DFT results

| Crystal | Space group | Theory | Formation energy per atom [eV/atom] |
|---|---|---|---|
| ordered Hg0.6Zn0.4Se0.2Te0.8 | Cm | PET-OMat-S+D3(BJ) (machine-learned potential) | -0.22 |